the second transition state in the aqueous cleavage of the Si-O bond of Si(OSiH3)2(CH3)-OSiH3 (a cluster model of a low-k organosilicate) by F⁻ (3 further explicit waters, etchant at 1 mol/L, associative path; at this point: Si-O breaks) was studied in ωB97M-V/SMD//B3LYP-D4, where its Si-O Wiberg bond order (bond to the leaving group) equals 0.18, its intrinsic atomic orbital charge on the central Si equals 1.84 e and its intrinsic atomic orbital charge on the leaving O equals -1.03 e.